amorphous phase of GeS2, one CO molecule, most favorable site in one cell, center to nearest glass atom 3.59 Å before insertion, shortest contact after insertion 3.32 Å for O–S
functional: r²SCAN+rVV10
remark: not checked against measurements; a learned potential made the glass
incorporation energy E_inc (free-gas reference, negative means bound): -0.28 eV
ZPE correction to E_sol: 0.02 eV

Ni2Si (space group Pnma), Mo on Ni's site, the lowest of the inequivalent sites
functional: RPBE on r²SCAN geometries
remark: not checked against measurements
heat of solution of molybdenum (references: bulk Mo and bulk Ni): 0.83 eV

trinickel silicide (Ni3Si) (space group Pm-3m, #221), In atom occupying a Ni lattice site (InNi)
functional: PBEsol on r²SCAN geometries
remark: not checked against measurements
heat of solution of indium (references: bulk In and bulk Ni): 1.92 eV

hafnium(III) nitride (HfN) (space group Fm-3m, #225), Cl trapped at a vacancy of Hf, Cl neighboring 6 N and 4 Hf, vacancy creation included, reference states: Cl2(g) for added Cl, elemental hafnium for removed Hf
functional: r²SCAN+rVV10 on rescaled r²SCAN geometries
remark: not checked against measurements
E_sol (no ZPE): 4.77 eV
solution energy with zero-point vibrational energy (ZPVE) evaluated at the r2SCAN level: 4.81 eV

OsAl (space group Pm-3m), Mo on Os's site, rich limits set by the pure elements or spontaneous vacancies, ignoring other compounds
functional: PBEsol on r²SCAN geometries
remark: not checked against measurements
heat of solution of bulk molybdenum at the Os-rich limit: 0.81 eV
heat of solution of bulk molybdenum at the Al-rich limit: 0.10 eV

indium interstitial in amorphous Ga2O3, q = +3, E_F = E_g/2 above the VBM, average of the lowest-energy sites of all cells
functional: PBEsol on r²SCAN geometries
remark: not checked against measurements; a learned potential made the glass
incorporation energy with respect to bulk In: -2.35 eV
solution energy relative to an isolated In atom: -5.08 eV

Mo3Al (space group Pm-3n, #223), Cr atom occupying a Mo lattice site (CrMo), Δμ_i ≤ 0 and vacancy E_f ≥ 0 as the only bounds on the rich limits, no limits from other compounds
functional: PBEsol on r²SCAN geometries
remark: not checked against measurements
heat of solution of bulk chromium at the Mo-rich limit: 0.47 eV
heat of solution of bulk chromium at the Al-rich limit: 0.15 eV

W (space group Pm-3n), B trapped at a vacancy, the lowest of the inequivalent W sites, B next to 8 W, including the vacancy's formation, B taken from α-rhombohedral B
functional: r²SCAN+rVV10 on rescaled r²SCAN geometries
remark: not checked against measurements
E_sol (no ZPE): 2.55 eV